Simulation summary

AlN(0001) with three NH2 and one NH3 per four surface Al atoms, reaction N-H* + MoO2Cl2 → N-MoO2Cl* + HCl, 1.00 nm² cell, gas at 10 Pa by transition-state theory on optB88-vdW//r2SCAN+rVV10 (remark: r2SCAN+rVV10 missed its lab check on sticking probabilities; a higher saddle may lie on the way; a lower path may exist; includes a surface proton's move; other bonds change too; the adsorbed by-product has given its proton to another atom; the polar slab has an unscreened field; the saddle may be that of another motion) → log10 of the net rate per site in s⁻¹, ignoring competing reactions (150 °C) -1.7, log10 of the net rate per site in s⁻¹, ignoring competing reactions (250 °C) -1.7, log10 of the net rate per site in s⁻¹, ignoring competing reactions (350 °C) -1.8, log10 of the net rate per site in s⁻¹, ignoring competing reactions (450 °C) -1.8